## chalcopyrite ZnGeAs2 (I-42d)
HSE06 results
lowest zone-center optical phonon frequency (negative if imaginary): 74.19 1/cm

## cesium zinc antimonide CsZnSb (P63/mmc)
PBEsol results
lowest zone-center optical phonon frequency (negative if imaginary): 35.68 1/cm

## Sr-Ca-La-Ni compound SrCa2LaNi (P4/mmm)
PET-OMat-S (machine-learned potential) results
lowest zone-center optical phonon frequency (negative if imaginary): 48.55 1/cm

## ordered Hg0.25Zn0.75S0.5Se0.5 (Pm), under uniaxial strain of +2% in the [100] direction
Stillinger-Weber (force field) results
lowest zone-center optical phonon frequency (negative if imaginary): 66.15 1/cm

## ordered Al2As0.5Sb0.5Bi (P2/m), under 2 GPa pressure
LDA results
lowest zone-center optical phonon frequency (negative if imaginary): -27.70 1/cm

## Ca-Mg-Ga compound CaMg2Ga2 (I4/mmm)
HSE06 results
lowest zone-center optical phonon frequency (negative if imaginary): 102.3 1/cm

## Ta2Ti3C2N3 (P-6m2)
MACE-MPA-0 (machine-learned potential) results
lowest zone-center optical phonon frequency (negative if imaginary): 39.27 1/cm

## barium zirconium arsenide BaZrAs2 (P63/mmc)
HSE06 results
lowest zone-center optical phonon frequency (negative if imaginary): 59.30 1/cm

## Al2BPAs2 (P3m1)
r2SCAN results
lowest zone-center optical phonon frequency (negative if imaginary): 70.47 1/cm
isotropic average of the lattice thermal conductivity tensor at 300 K: 12.03 W/m·K
300 K lattice thermal conductivity (LTC) transverse to the c axis: 10.64 W/m·K
lattice thermal conductivity in the c direction at 300 K: 14.80 W/m·K
average lattice thermal conductivity of the isotopically pure crystal at 300 K: 12.04 W/m·K

## spinel MgV2O4 (Fd-3m)
PBEsol results
remark: not the ground state
lowest zone-center optical phonon frequency (negative if imaginary): 24.78 1/cm

## monoclinic Y2O3
r2SCAN results
lowest zone-center optical phonon frequency (negative if imaginary): 92.11 1/cm

## Ti-Ir-Ni-Al compound Ti3Ir2NiAl3 (P-62m), biaxial ε∥ = +1.5%, (0001) plane
HSE06 results
lowest zone-center optical phonon frequency (negative if imaginary): 101.3 1/cm

## Ta-Ag compound Ta2Ag (P4/nmm)
HSE06 results
lowest zone-center optical phonon frequency (negative if imaginary): 82.13 1/cm

## Al5N2P2As (R3m)
r2SCAN results
lowest zone-center optical phonon frequency (negative if imaginary): 61.71 1/cm

## Nb2Pt (I4/mcm)
r2SCAN results
lowest zone-center optical phonon frequency (negative if imaginary): 89.40 1/cm

## Ca8N2Bi2TeSe (Amm2)
r2SCAN results
lowest zone-center optical phonon frequency (negative if imaginary): 44.56 1/cm